Simulation summary

## Th3P4-type La3Se4
r2SCAN meta-GGA results
spin polarization of the current (negative for minority spin): 0.00 %
lowest plasma frequency ω_p along any direction: 2.00 eV
ħω_p (largest principal component): 2.00 eV
resistivity–MFP product: 25.8 10⁻¹⁶ Ω m²
product of bulk resistivity and mean free path along the most favourable axis: 25.8 10⁻¹⁶ Ω m²
ρλ along the worst axis: 25.8 10⁻¹⁶ Ω m²

## Hf3MgN4 [I4/mmm]
r2SCAN meta-GGA results
spin polarization of the current (negative for minority spin): 0.00 %
lowest plasma frequency ω_p along any direction: 4.54 eV
ħω_p (largest principal component): 6.74 eV
resistivity–MFP product: 12.5 10⁻¹⁶ Ω m²
product of bulk resistivity and mean free path along the most favourable axis: 10.6 10⁻¹⁶ Ω m²
ρλ along the worst axis: 19.8 10⁻¹⁶ Ω m²

## ZrTe [P-6m2]
r2SCAN+rVV10 results
spin polarization of the current (negative for minority spin): 0.00 %
root mean square Fermi velocity: 2.83 10⁵ m/s
lowest plasma frequency ω_p along any direction: 0.94 eV
resistivity–MFP product: 164.4 10⁻¹⁶ Ω m²
product of bulk resistivity and mean free path along the most favourable axis: 137.1 10⁻¹⁶ Ω m²
ρλ along the worst axis: 182.6 10⁻¹⁶ Ω m²

## AgCa2Sr [Cmcm]
r2SCAN meta-GGA results
spin polarization of the current (negative for minority spin): 11 %
lowest plasma frequency ω_p along any direction: 3.03 eV
ħω_p (largest principal component): 3.52 eV
resistivity–MFP product: 20.6 10⁻¹⁶ Ω m²
product of bulk resistivity and mean free path along the most favourable axis: 17.9 10⁻¹⁶ Ω m²
ρλ along the worst axis: 23.0 10⁻¹⁶ Ω m²

## InSn2S4 [R-3m]
r2SCAN+rVV10 results
spin polarization of the current (negative for minority spin): 0.00 %
root mean square Fermi velocity: 4.44 10⁵ m/s
lowest plasma frequency ω_p along any direction: 2.41 eV
resistivity–MFP product: 28.5 10⁻¹⁶ Ω m²
product of bulk resistivity and mean free path along the most favourable axis: 24.6 10⁻¹⁶ Ω m²
ρλ along the worst axis: 41.8 10⁻¹⁶ Ω m²

## BeY5S4 [I4/m]
r2SCAN meta-GGA results
spin polarization of the current (negative for minority spin): 0.00 %
lowest plasma frequency ω_p along any direction: 2.54 eV
ħω_p (largest principal component): 2.72 eV
resistivity–MFP product: 34.2 10⁻¹⁶ Ω m²
product of bulk resistivity and mean free path along the most favourable axis: 30.4 10⁻¹⁶ Ω m²
ρλ along the worst axis: 36.5 10⁻¹⁶ Ω m²

## Sc3MgCu4 [R-3m]
r2SCAN meta-GGA results
spin polarization of the current (negative for minority spin): 0.00 %
lowest plasma frequency ω_p along any direction: 4.17 eV
ħω_p (largest principal component): 4.46 eV
resistivity–MFP product: 13.5 10⁻¹⁶ Ω m²
product of bulk resistivity and mean free path along the most favourable axis: 12.6 10⁻¹⁶ Ω m²
ρλ along the worst axis: 15.5 10⁻¹⁶ Ω m²

## KTaSe3 [P63mc]
r2SCAN+rVV10 results
spin polarization of the current (negative for minority spin): 0.00 %
root mean square Fermi velocity: 2.49 10⁵ m/s
lowest plasma frequency ω_p along any direction: 0.72 eV
resistivity–MFP product: 183.8 10⁻¹⁶ Ω m²
product of bulk resistivity and mean free path along the most favourable axis: 159.8 10⁻¹⁶ Ω m²
ρλ along the worst axis: 262.7 10⁻¹⁶ Ω m²

## ReGe2 [C2/m]
r2SCAN meta-GGA results
spin polarization of the current (negative for minority spin): 0.00 %
lowest plasma frequency ω_p along any direction: 1.33 eV
ħω_p (largest principal component): 2.44 eV
resistivity–MFP product: 38.7 10⁻¹⁶ Ω m²
product of bulk resistivity and mean free path along the most favourable axis: 24.3 10⁻¹⁶ Ω m²
ρλ along the worst axis: 60.0 10⁻¹⁶ Ω m²

## Nb2CS2 [R-3m]
r2SCAN meta-GGA results
spin polarization of the current (negative for minority spin): 0.00 %
lowest plasma frequency ω_p along any direction: 1.86 eV
ħω_p (largest principal component): 4.62 eV
resistivity–MFP product: 19.3 10⁻¹⁶ Ω m²
product of bulk resistivity and mean free path along the most favourable axis: 14.1 10⁻¹⁶ Ω m²
ρλ along the worst axis: 76.8 10⁻¹⁶ Ω m²

## Nb5Sr2O9 [P4/mmm]
r2SCAN meta-GGA results
spin polarization of the current (negative for minority spin): 0.00 %
lowest plasma frequency ω_p along any direction: 1.33 eV
ħω_p (largest principal component): 3.66 eV
resistivity–MFP product: 29.9 10⁻¹⁶ Ω m²
product of bulk resistivity and mean free path along the most favourable axis: 21.4 10⁻¹⁶ Ω m²
ρλ along the worst axis: 141.3 10⁻¹⁶ Ω m²

## Ga4RhNi3 [R3]
r2SCAN meta-GGA results
spin polarization of the current (negative for minority spin): 0.00 %
lowest plasma frequency ω_p along any direction: 3.91 eV
ħω_p (largest principal component): 4.32 eV
resistivity–MFP product: 11.8 10⁻¹⁶ Ω m²
product of bulk resistivity and mean free path along the most favourable axis: 10.7 10⁻¹⁶ Ω m²
ρλ along the worst axis: 12.4 10⁻¹⁶ Ω m²

## L12 Al3Nb
r2SCAN meta-GGA results
spin polarization of the current (negative for minority spin): 0.00 %
lowest plasma frequency ω_p along any direction: 5.74 eV
ħω_p (largest principal component): 5.74 eV
resistivity–MFP product: 10.0 10⁻¹⁶ Ω m²
product of bulk resistivity and mean free path along the most favourable axis: 10.0 10⁻¹⁶ Ω m²
ρλ along the worst axis: 10.0 10⁻¹⁶ Ω m²

## Ru6NbSc5 [P-3m1]
r2SCAN meta-GGA results
spin polarization of the current (negative for minority spin): 0.00 %
lowest plasma frequency ω_p along any direction: 5.20 eV
ħω_p (largest principal component): 5.70 eV
resistivity–MFP product: 10.5 10⁻¹⁶ Ω m²
product of bulk resistivity and mean free path along the most favourable axis: 10.1 10⁻¹⁶ Ω m²
ρλ along the worst axis: 10.8 10⁻¹⁶ Ω m²

## B19 IrW [Pmma]
r2SCAN meta-GGA results
spin polarization of the current (negative for minority spin): 0.00 %
lowest plasma frequency ω_p along any direction: 6.26 eV
ħω_p (largest principal component): 7.01 eV
resistivity–MFP product: 7.7 10⁻¹⁶ Ω m²
product of bulk resistivity and mean free path along the most favourable axis: 6.8 10⁻¹⁶ Ω m²
ρλ along the worst axis: 9.1 10⁻¹⁶ Ω m²

## Au2Al3 [P-3m1]
r2SCAN meta-GGA results
spin polarization of the current (negative for minority spin): 0.00 %
lowest plasma frequency ω_p along any direction: 6.15 eV
ħω_p (largest principal component): 7.06 eV
resistivity–MFP product: 12.1 10⁻¹⁶ Ω m²
product of bulk resistivity and mean free path along the most favourable axis: 11.1 10⁻¹⁶ Ω m²
ρλ along the worst axis: 14.4 10⁻¹⁶ Ω m²

## Co3Nb2Si Laves phase
r2SCAN meta-GGA results
spin polarization of the current (negative for minority spin): 0.00 %
lowest plasma frequency ω_p along any direction: 2.28 eV
ħω_p (largest principal component): 2.65 eV
resistivity–MFP product: 15.8 10⁻¹⁶ Ω m²
product of bulk resistivity and mean free path along the most favourable axis: 13.0 10⁻¹⁶ Ω m²
ρλ along the worst axis: 17.8 10⁻¹⁶ Ω m²

## rock-salt LaTe [Fm-3m]
r2SCAN+rVV10 results
spin polarization of the current (negative for minority spin): 0.00 %
root mean square Fermi velocity: 6.81 10⁵ m/s
lowest plasma frequency ω_p along any direction: 5.08 eV
resistivity–MFP product: 14.0 10⁻¹⁶ Ω m²
product of bulk resistivity and mean free path along the most favourable axis: 14.0 10⁻¹⁶ Ω m²
ρλ along the worst axis: 14.0 10⁻¹⁶ Ω m²

## oP10-FeB4
r2SCAN meta-GGA results
spin polarization of the current (negative for minority spin): 0.00 %
lowest plasma frequency ω_p along any direction: 2.37 eV
ħω_p (largest principal component): 3.24 eV
resistivity–MFP product: 19.4 10⁻¹⁶ Ω m²
product of bulk resistivity and mean free path along the most favourable axis: 16.9 10⁻¹⁶ Ω m²
ρλ along the worst axis: 27.4 10⁻¹⁶ Ω m²

## SnHf2Sc [Cmcm]
r2SCAN meta-GGA results
spin polarization of the current (negative for minority spin): 0.00 %
lowest plasma frequency ω_p along any direction: 0.99 eV
ħω_p (largest principal component): 2.82 eV
resistivity–MFP product: 36.7 10⁻¹⁶ Ω m²
product of bulk resistivity and mean free path along the most favourable axis: 21.5 10⁻¹⁶ Ω m²
ρλ along the worst axis: 138.5 10⁻¹⁶ Ω m²

## Nb3Au2 [I4/mmm]
r2SCAN meta-GGA results
spin polarization of the current (negative for minority spin): 0.00 %
lowest plasma frequency ω_p along any direction: 3.53 eV
ħω_p (largest principal component): 4.52 eV
resistivity–MFP product: 12.4 10⁻¹⁶ Ω m²
product of bulk resistivity and mean free path along the most favourable axis: 10.9 10⁻¹⁶ Ω m²
ρλ along the worst axis: 17.0 10⁻¹⁶ Ω m²

## Hf3Rh [I-42m]
r2SCAN meta-GGA results
spin polarization of the current (negative for minority spin): 0.00 %
lowest plasma frequency ω_p along any direction: 1.52 eV
ħω_p (largest principal component): 2.21 eV
resistivity–MFP product: 24.4 10⁻¹⁶ Ω m²
product of bulk resistivity and mean free path along the most favourable axis: 16.1 10⁻¹⁶ Ω m²
ρλ along the worst axis: 32.8 10⁻¹⁶ Ω m²

## Na3Sn4S8 [C2/m]
r2SCAN+rVV10 results
spin polarization of the current (negative for minority spin): 0.00 %
root mean square Fermi velocity: 6.47 10⁵ m/s
lowest plasma frequency ω_p along any direction: 2.37 eV
resistivity–MFP product: 41.5 10⁻¹⁶ Ω m²
product of bulk resistivity and mean free path along the most favourable axis: 31.4 10⁻¹⁶ Ω m²
ρλ along the worst axis: 56.0 10⁻¹⁶ Ω m²

## Lu3NiGa5 [P-62m]
r2SCAN meta-GGA results
spin polarization of the current (negative for minority spin): 0.00 %

## IrNi3Y4 [Pmm2]
r2SCAN meta-GGA results
spin polarization of the current (negative for minority spin): 0.00 %
lowest plasma frequency ω_p along any direction: 2.38 eV
ħω_p (largest principal component): 4.22 eV
resistivity–MFP product: 15.3 10⁻¹⁶ Ω m²
product of bulk resistivity and mean free path along the most favourable axis: 11.6 10⁻¹⁶ Ω m²
ρλ along the worst axis: 33.8 10⁻¹⁶ Ω m²

## BiRhSr [Pnma]
r2SCAN meta-GGA results
spin polarization of the current (negative for minority spin): 0.00 %
lowest plasma frequency ω_p along any direction: 2.70 eV
ħω_p (largest principal component): 3.65 eV
resistivity–MFP product: 21.2 10⁻¹⁶ Ω m²
product of bulk resistivity and mean free path along the most favourable axis: 16.5 10⁻¹⁶ Ω m²
ρλ along the worst axis: 26.9 10⁻¹⁶ Ω m²

## Sc2TeI2 [R-3m]
r2SCAN+rVV10 results
spin polarization of the current (negative for minority spin): 0.00 %
root mean square Fermi velocity: 4.44 10⁵ m/s
lowest plasma frequency ω_p along any direction: 0.48 eV
resistivity–MFP product: 26.9 10⁻¹⁶ Ω m²
product of bulk resistivity and mean free path along the most favourable axis: 18.1 10⁻¹⁶ Ω m²
ρλ along the worst axis: 914.7 10⁻¹⁶ Ω m²

## Ta4CN [P-3m1]
r2SCAN meta-GGA results
spin polarization of the current (negative for minority spin): 0.00 %
lowest plasma frequency ω_p along any direction: 5.18 eV
ħω_p (largest principal component): 6.06 eV
resistivity–MFP product: 11.4 10⁻¹⁶ Ω m²
product of bulk resistivity and mean free path along the most favourable axis: 9.6 10⁻¹⁶ Ω m²
ρλ along the worst axis: 12.6 10⁻¹⁶ Ω m²

## Y5Si2Bi2 [Cmce]
r2SCAN+rVV10 results
spin polarization of the current (negative for minority spin): 0.00 %
root mean square Fermi velocity: 2.50 10⁵ m/s
lowest plasma frequency ω_p along any direction: 1.20 eV
resistivity–MFP product: 38.7 10⁻¹⁶ Ω m²
product of bulk resistivity and mean free path along the most favourable axis: 31.4 10⁻¹⁶ Ω m²
ρλ along the worst axis: 71.7 10⁻¹⁶ Ω m²

## PbTa3S6 [P63/mcm]
r2SCAN+rVV10 results
spin polarization of the current (negative for minority spin): 0.00 %
root mean square Fermi velocity: 4.11 10⁵ m/s
lowest plasma frequency ω_p along any direction: 0.62 eV
resistivity–MFP product: 38.0 10⁻¹⁶ Ω m²
product of bulk resistivity and mean free path along the most favourable axis: 26.0 10⁻¹⁶ Ω m²
ρλ along the worst axis: 508.0 10⁻¹⁶ Ω m²

## ZrMoGe [Pnma]
r2SCAN meta-GGA results
spin polarization of the current (negative for minority spin): 0.00 %
lowest plasma frequency ω_p along any direction: 2.51 eV
ħω_p (largest principal component): 3.31 eV
resistivity–MFP product: 22.9 10⁻¹⁶ Ω m²
product of bulk resistivity and mean free path along the most favourable axis: 18.9 10⁻¹⁶ Ω m²
ρλ along the worst axis: 30.6 10⁻¹⁶ Ω m²

## ZnAuMg [Cmcm]
r2SCAN meta-GGA results
spin polarization of the current (negative for minority spin): 0.00 %
lowest plasma frequency ω_p along any direction: 5.30 eV
ħω_p (largest principal component): 7.97 eV
resistivity–MFP product: 11.4 10⁻¹⁶ Ω m²
product of bulk resistivity and mean free path along the most favourable axis: 9.5 10⁻¹⁶ Ω m²
ρλ along the worst axis: 16.8 10⁻¹⁶ Ω m²